Computed values

With PBEsol, we obtain for Ga5AlN2Sb4 [P3m1] a volume of 22.7 Å³ per atom.

With v2-sregTM, we obtain for monoclinic Ga<sub>2</sub>Al<sub>4</sub>Au<sub>3</sub>La<sub>3</sub> [Cm] a density of states within about 0.4 eV of the Fermi level of 0.514 states/eV per atom.

Calculations on rhombohedral Ga<sub>4</sub>Mg<sub>5</sub>Au [R-3m] with SG4 (remark: doubtful: it includes the strain energy of another functional's geometry) yield a formation energy of -0.16 eV per atom.

Calculations on triclinic VTaCuO<sub>6</sub> [P-1] (P-1 atomic arrangement with 33% mixed pairs) with HSE06 (remark: not the ground state; doubtful: it includes the strain energy of another functional's geometry) yield an energy relative to the P1 order of -17.09 meV/atom.

With r2SCAN+D3(BJ), we obtain for trigonal Mo<sub>2</sub>WSe<sub>4</sub>Te<sub>2</sub> [P3m1] (+3.6% uniaxial deformation along [11-20]) a hole mass (harmonic mean over directions) of 0.758 m_e, an energy relative to the unstrained cell of 12.69 meV/atom and a uniaxial stress, positive in tension of 4.887 GPa.

With PBEsol+DMFT, we obtain for Nb3MnFe2 [P4/mmm] a computed band gap of 0.00 eV.

Calculations on TiSe2 [P63mc] with r2SCAN+D3(BJ) yield a lattice constant a of 3.536 Å, a lattice constant c of 12.29 Å, a density of 5.134 g/cm³, a mean distance to the nearest neighbour of 2.546 Å, a shortest distance from Se to its first shell of neighbours of 2.544 Å and a longest distance from Se to its first shell of neighbours of 2.550 Å. Experiment gives TiSe2 (hexagonal, P-3m1) a density of 5.26 g/cm³.

Calculations on monoclinic Sn<sub>6</sub>Ru<sub>5</sub>Fe [C2/m] with BEEF-vdW yield a volume of 20.1 Å³ per atom.

With r2SCAN, we obtain for cubic InNiCuMg [F-43m] a bulk modulus of 108 GPa.

With LAK, we obtain for tetragonal Al<sub>5</sub>RuTi [P4/mmm] a density of states within about 0.2 eV of the Fermi level of 0.372 states/eV per atom.

Calculations on tetragonal Au<sub>6</sub>GeSO<sub>8</sub> [I4<sub>1</sub>/amd] with PBEsol yield a volume of 13.7 Å³ per atom.

With r2SCAN+rVV10, we obtain for hexagonal VNb<sub>3</sub>Te<sub>8</sub> [P-6m2] a volume of 27.0 Å³ per atom.

With HSE06, we obtain for monoclinic ordered MgAl<sub>1.5</sub>Ga<sub>0.5</sub>Te<sub>4</sub> [C2] a computed smallest direct gap of 2.669 eV.

Calculations on ZrGeSiN4 [Imma] (+1% biaxial strain in the (001) plane) with PBEsol yield an energy relative to the unstrained cell of 2.638 meV/atom and a mean in-plane stress, positive in tension of 3.922 GPa.

With SevenNet-0 (machine-learned potential), we obtain for monoclinic ordered Hf<sub>1.5</sub>Zr<sub>0.5</sub>Ni<sub>2</sub>GaSb [C2] (+1.2% uniaxial deformation along [001]) a volume of 18.2 Å³ per atom.

Calculations on monoclinic Cd<sub>2</sub>Ti<sub>5</sub> [C2/m] with PBEsol yield a density of states within about 0.2 eV of the Fermi level of 1.336 states/eV per atom.